First-principles data

crystal; space group; case; theory; electron affinity χ [eV]
SnGeO3; R-3; free-standing 2D crystal, 1 layer; vdW-DF; 1.7